Calculated properties

a bilayer of α-In2Se3-type Al2Te3 (fourfold side down) midway between AbBcA BaAcB and AbBcA CbBaC stacking (sites lettered from the bottom, anions in capitals) was studied in rev-vdW-DF2 (remark: not checked against measurements; rough, as the gap is nearly or fully closed), where its electrostatic potential step (vacuum above minus below) equals -2077.8 mV.
a bilayer of H-MoSTe (S-Mo-Te from the bottom) in AbA AbA stacking (bottom-up stacking notation, uppercase anions) was studied in rev-vdW-DF2 (remark: not checked against measurements; rough, as the gap is nearly or fully closed), where its electrostatic potential step (vacuum above minus below) equals 2561.1 mV.
Within optB86b-vdW, a bilayer of GaSe-type GaInS2 (S-Ga-In-S from the bottom) on SnSe2 in AbC AccA stacking (sites lettered from the bottom, anions in capitals, strained to a common lattice) (remark: not checked against measurements) is found to have an electrostatic potential step (vacuum above minus below) of -263.7 mV, an interlayer shear mode of rigid layers of 13.8 cm-1 and an interlayer breathing mode of rigid layers of 27.5 cm-1.
Within HSE06-D3(BJ) on r2SCAN+rVV10 geometries, a ZrSSe (Se-Zr-S from the bottom) on SnSe₂ bilayer with both layers on AbC sites (stacking written from the bottom layer up, anion sites capitalized, lattice mismatch fully accommodated by strain) (remark: not checked against measurements) is found to have an electrostatic potential step (vacuum above minus below) of 77.7 mV.
an antiparallel bilayer of MgBr2 on HfSe2 midway between AbC AcB and AbC BaC stacking (sites lettered from the bottom, anions in capitals, strained to a common lattice) was studied in optB86b-vdW (remark: not checked against measurements), where its electrostatic potential step (vacuum above minus below) equals 109.9 mV.
a PtSSe (Se-Pt-S from the bottom) on PtS₂ bilayer with both layers on AbC sites (stacking written from the bottom layer up, anion sites capitalized, lattice mismatch fully accommodated by strain) was studied in HSE06-D3(BJ) on r2SCAN+rVV10 geometries (remark: not checked against measurements), where its electrostatic potential step (vacuum above minus below) equals -646.7 mV.
a bilayer of GaSe-type GaInSe2 (Se-Ga-In-Se from the bottom) on SnSe2 midway between AbC AbbA and AbC BccB stacking (stacking written from the bottom layer up, anion sites capitalized, lattice mismatch fully accommodated by strain) was studied in optB86b-vdW (remark: not checked against measurements), where its electrostatic potential step (vacuum above minus below) equals -125.6 mV.
a bilayer of α-In2Se3-type Al2Se3 (fourfold side down) in AbBcA AcCbA stacking (bottom-up stacking notation, uppercase anions) was studied in HSE06-D3(BJ) on r2SCAN+rVV10 geometries (remark: not checked against measurements), where its electrostatic potential step (vacuum above minus below) equals -3900.5 mV.
a bilayer of GaSe-type Ga2SeTe (Se-Ga-Ga-Te from the bottom) on GaSe-type Ga2SeTe (Te-Ga-Ga-Se from the bottom) in AbbA BccB stacking (sites lettered from the bottom, anions in capitals) was studied in rev-vdW-DF2 (remark: not checked against measurements), where its electrostatic potential step (vacuum above minus below) equals -13.7 mV, its interlayer shear mode of rigid layers equals 13.5 cm-1, its interlayer breathing mode of rigid layers equals 23.1 cm-1 and its mean electrostatic potential at the upper layer's atoms minus the lower's equals -15.9 mV.
a HfSSe (S-Hf-Se from the bottom) on ZrS₂ bilayer with both layers on AbC sites (stacking written from the bottom layer up, anion sites capitalized, lattice mismatch fully accommodated by strain) was studied in optB86b-vdW (remark: not checked against measurements), where its electrostatic potential step (vacuum above minus below) equals 30.7 mV, its interlayer shear mode of rigid layers equals 18.3 cm-1 and its interlayer breathing mode of rigid layers equals 36.0 cm-1.
a bilayer of SnSSe (S-Sn-Se from the bottom) on ZrS2 in AbC CbA stacking (sites lettered from the bottom, anions in capitals, strained to a common lattice) was studied in HSE06-D3(BJ) on r2SCAN+rVV10 geometries (remark: not checked against measurements), where its electrostatic potential step (vacuum above minus below) equals 377.4 mV.
Within rev-vdW-DF2, a bilayer of SnSSe (S-Sn-Se from the bottom) in AbC BaC stacking (bottom-up stacking notation, uppercase anions) (remark: not checked against measurements) is found to have an electrostatic potential step (vacuum above minus below) of 499.1 mV, an interlayer shear mode of rigid layers of 20.8 cm-1 and an interlayer breathing mode of rigid layers of 29.5 cm-1.
a parallel bilayer of GaSe-type GaTe in AbbA BccB stacking (bottom-up stacking notation, uppercase anions) was studied in optB86b-vdW (remark: not checked against measurements), where its electrostatic potential step (vacuum above minus below) equals -50.3 mV, its interlayer shear mode of rigid layers equals 13.0 cm-1, its interlayer breathing mode of rigid layers equals 21.7 cm-1 and its mean electrostatic potential at the upper layer's atoms minus the lower's equals -52.0 mV.
a bilayer of SnSSe (Se-Sn-S from the bottom) on HfSe₂ in AbC BaC stacking (stacking written from the bottom layer up, anion sites capitalized, lattice mismatch fully accommodated by strain) was studied in HSE06-D3(BJ) on r2SCAN+rVV10 geometries (remark: not checked against measurements), where its electrostatic potential step (vacuum above minus below) equals -366.2 mV.
a 180°-rotated stack of CdI₂-type monolayer ZnBr₂ on monolayer SnSe₂ with AbC BaC registry (stacking written from the bottom layer up, anion sites capitalized, lattice mismatch fully accommodated by strain) was studied in HSE06-D3(BJ) on r2SCAN+rVV10 geometries (remark: not checked against measurements), where its electrostatic potential step (vacuum above minus below) equals 76.1 mV.
Within optB86b-vdW, a bilayer of PtSSe (S-Pt-Se from the bottom) in AbC BaC stacking (sites lettered from the bottom, anions in capitals) (remark: not checked against measurements) is found to have an electrostatic potential step (vacuum above minus below) of 1079.2 mV, an interlayer shear mode of rigid layers of 20.0 cm-1 and an interlayer breathing mode of rigid layers of 29.2 cm-1.